First-principles data

compound & system & theory & remark & ¹⁷O quadrupolar coupling constant C_Q [MHz] \\
\hline
amorphous-phase InGaZnO4 & O atom (bonded to 1 In and 2 Ga; 2.94 Å from the defect) at interstitial H (charge +1; as a hydroxyl; nearest metals Ga at 2.3 Å, In at 2.7 Å, In at 2.8 Å, Ga at 2.8 Å and In at 3.0 Å) & HSE06 on r2SCAN geometries & such values missed their lab check; a learned potential made the glass & 6.00 \\